Simulation summary

We ran DFT (LDA) on CsRbSn2O3 (R-3m) (-2.4% biaxial strain in the (10-10) plane) (remark: without LO-TO splitting) and found that its highest-frequency Γ mode without LO–TO splitting is 687 cm^-1.
When CsCl-type KH (Pm-3m) (-2.4% biaxial strain in the (001) plane) is calculated with PBE0 (remark: without LO-TO splitting), the highest-frequency Γ mode without LO–TO splitting is 450 cm^-1.
When Li₂TlAsI₆ (R3̄, #148) is calculated with DFT-r2SCAN (remark: without LO-TO splitting), the highest-frequency Γ mode without LO–TO splitting is 236 cm^-1.
When NaInSiF6 (P312) is calculated with DFT-PBEsol (remark: without LO-TO splitting), the highest-frequency Γ mode without LO–TO splitting is 680 cm^-1.
We ran MACE-MPA-0 (machine-learned potential) on SrFe₂SiP (I4mm, #107) (remark: without LO-TO splitting) and found that its highest-frequency Γ mode without LO–TO splitting is 365 cm^-1.
When MoPt₃ intermetallic (I4/mmm, #139) is calculated with EAM (force field) (remark: without LO-TO splitting), the highest-frequency Γ mode without LO–TO splitting is 176 cm^-1.
When silver scandium tin sulfide (AgScSnS₄) (Imma, #74) is calculated with PET-OMAD-S (machine-learned potential) (remark: without LO-TO splitting), the highest-frequency Γ mode without LO–TO splitting is 356 cm^-1.
When potassium rubidium palladium hydride (KRb₃Pd₂H₄) (Amm2, #38) (-2.4% uniaxial strain parallel to [010]) is calculated with DFT-HSE06 (remark: without LO-TO splitting), the highest-frequency Γ mode without LO–TO splitting is 1637 cm^-1.
When MnRh₂Al₃ intermetallic (P4/mmm, #123) is calculated with DFT-HSE06 (remark: doubtful; without LO-TO splitting), the highest-frequency Γ mode without LO–TO splitting is 395 cm^-1.
We ran DFT-PBEsol on LaLuScCu3 (I4/mmm) (remark: without LO-TO splitting) and found that its highest-frequency Γ mode without LO–TO splitting is 201 cm^-1.
When lithium copper silicide (LiCu₂Si) (Fm3̄m, #225) (at 20 GPa) is calculated with PET-OMAD-S (machine-learned potential) (remark: without LO-TO splitting), the highest-frequency Γ mode without LO–TO splitting is 531 cm^-1.
When PdGeTe4 (P2/m) is calculated with vdW-DF-cx (remark: without LO-TO splitting), the highest-frequency Γ mode without LO–TO splitting is 176 cm^-1.